Simulation summary

[ωB97M-V/SMD//B3LYP-D4] H₃PO₄-aided Si-N hydrolysis step in aqueous etching of hydrogen-rich nitride or polysilazane (cluster model SiH₃-NHSiH₃), 3 further explicit waters, etchant at 1 mol/L, associative path (remark: this method missed its lab check; in ωB97M-V/SMD it lies below a neighboring minimum, so is no barrier from that side): ΔG(TS2, Si–N cleavage + H transfer) vs. separated reactants at 25 °C = 20.4 kJ/mol
[PBE0-D3(BJ)/SMD//B3LYP-D4] H₃PO₄-induced splitting of In(OH)₂(H₂O)-OIn(OH)₂(H₂O) (In₂O₃ model cluster) at its In–O bond under aqueous conditions, 3 further explicit waters, etchant at 1 mol/L, a path on which the metal first binds the new group (remark: this method missed its lab check; in ωB97M-V/SMD it lies below a neighboring minimum, so is no barrier from that side; includes the metal's uptake of water; the metal may hold too few waters; forms with a further bridge, which can be much lower, were left out): G_rel of the 2nd TS (H transfer, 25 °C, reference: reactants at infinite separation) = -75.7 kJ/mol
[ωB97M-V/C-PCM//B3LYP-D4] aqueous-phase Si–O bond scission in the SiO₂ model cluster Si(OH)₂F-OSiH₃ by H2O with the assistance of H₂PO₄⁻, 3 further explicit waters, etchant at 1 mol/L, associative path (remark: this method missed its lab check; in ωB97M-V/SMD it lies below a neighboring minimum, so is no barrier from that side): G_rel of the 2nd TS (H transfer, 25 °C, reference: reactants at infinite separation) = 26.5 kJ/mol
[ωB97M-V/C-PCM//B3LYP-D4] aqueous cleavage of the Si-O bond of Si(OH)2-O in the ring Si(OH)2O(Si(OH)2O) (a cluster model of strained SiO2) by water, 3 further explicit waters, in pure water, associative path (remark: this method missed its lab check; in ωB97M-V/SMD it lies below a neighboring minimum, so is no barrier from that side): G_rel of the 2nd TS (H transfer, 25 °C, reference: reactants at infinite separation) = 13.3 kJ/mol, Gibbs free energy change from the isolated reactants to the third transition state (coupled Si-O cleavage and H transfer) at 25 °C = 13.4 kJ/mol
[PBE0-D3(BJ)/SMD//B3LYP-D4] aqueous cleavage of the Si-Br bond of Si(SiH3)3-Br (a cluster model of silicon after a halogen's etch) by water (helped by F⁻), 3 further explicit waters, etchant at 1 mol/L, associative path (remark: this method missed its lab check; in ωB97M-V/SMD it lies below a neighboring minimum, so is no barrier from that side): ΔG‡ of TS2 (Si–Br scission with 2 H transfers, 25 °C) measured from the separated reactants = 5.6 kJ/mol
[ωB97M-V/SMD//B3LYP-D4] Si-O bond breaking by H2O in the water-solvated Si(OSiH₃)F₂-OSiH₃ cluster model of SiO₂, 3 further explicit waters, in pure water, associative path (remark: this method missed its lab check; in ωB97M-V/SMD it lies below a neighboring minimum, so is no barrier from that side): G_rel of the 2nd TS (H transfer, 25 °C, reference: reactants at infinite separation) = 28.7 kJ/mol
[r2SCAN-D4/SMD//B3LYP-D4] attack of two HF molecules in water that cleaves the Si–O bond of Si(OSiH₃)F₂-OSiH₃ (a molecular model of SiO₂), 3 further explicit waters, etchant at 1 mol/L, its parts already together, associative path (remark: this method missed its lab check; in ωB97M-V/SMD it lies below a neighboring minimum, so is no barrier from that side): ΔG(separated reactants → TS2) at 25 °C with 2 H transfers in TS2 = 32.6 kJ/mol
[ωB97M-V/SMD//B3LYP-D4] the aqueous cleavage of the Ge-Ge bond of GeHF2-GeH3 (a cluster model of germanium) by HF2⁻, 3 further explicit waters, etchant at 1 mol/L, associative path (remark: this method missed its lab check; in ωB97M-V/SMD it lies below a neighboring minimum, so is no barrier from that side): Gibbs energy at 25 °C of the 2nd TS (Ge–F bond formation, 2 hydrogen transfers) minus that of the separated reactants = 58.2 kJ/mol
[ωB97M-V/C-PCM//B3LYP-D4] the aqueous cleavage of the Si-Si bond of SiF-Si at a corner of a ten-atom cage cut from silicon and capped with H, as on a (111) face (a cluster model of silicon) by HF2⁻, 3 further explicit waters, etchant at 1 mol/L, associative path (remark: this method missed its lab check; no saddle was found, so a constrained structure stands in for it): ΔG_TS2 (Si-Si breaking, T = 25 °C, relative to the free reactants) = 75.0 kJ/mol
[PBE0-D3(BJ)/SMD//B3LYP-D4] NH₂OH-induced Si-O bond rupture in the Si(OSiH₃)₃-OH cluster model of SiO₂ in aqueous media with the reagent's O as the donor atom, 3 further explicit waters, etchant at 1 mol/L, associative path (remark: this method missed its lab check; in ωB97M-V/SMD it lies below a neighboring minimum, so is no barrier from that side): G_rel of the 2nd TS (H transfer, 25 °C, reference: reactants at infinite separation) = 67.8 kJ/mol
[ωB97M-V/C-PCM//B3LYP-D4] aqueous reaction Si(NH₂)₃-NHSiH₃ + HF + H₃PO₄ (Si–N cleavage, silicon nitride cluster model), 3 further explicit waters, etchant at 1 mol/L, its parts already together, associative path (remark: this method missed its lab check; in ωB97M-V/SMD it lies below a neighboring minimum, so is no barrier from that side): G_rel of the 2nd TS (H transfer, 25 °C, reference: reactants at infinite separation) = -55.7 kJ/mol, fourth transition-state free energy with respect to infinitely separated reactants (hydrogen transfer, 25 °C) = -75.8 kJ/mol
[r2SCAN-D4/SMD//B3LYP-D4] the aqueous cleavage of the Nb-N bond of NbO(OH)2-NHNbO(OH)2 (a cluster model of the oxidised surface of a nitride of Nb) by HCl, 3 further explicit waters, etchant at 1 mol/L, its parts already together, a path on which the metal first binds the new group (remark: this method missed its lab check; no saddle was found, so a constrained structure stands in for it; includes the metal's uptake of water; the metal may hold too few waters; forms with a further bridge, which can be much lower, were left out): Gibbs energy of the Nb–N cleavage transition state (TS2) at 25 °C measured from the reactants at infinite separation = -51.6 kJ/mol